Q: What does r2SCAN+rVV10 give for a surface W atom (bonded to H and 10 W; level with the adsorbate-free surface's top heavy atom) beside intact adsorbed acetone on bare W(110) slab (adsorbate coverage of 0.88 per nm²)?
A: The bonded W–H distance is 2.19 Å, the minimum W–W bond length is 2.68 Å and the upper end of the W–W bond-length range is 3.18 Å.